* Sc5RbSe8 [C2/m]: DFT-PBEsol E_form -1.70 eV per atom